Simulation summary

Task: estimate the DFT (PBEsol) result for GeNbSi3W (Amm2) (biaxial ε_∥ = +2.4%, (100) plane).
Answer: V/N 15 Å³ per atom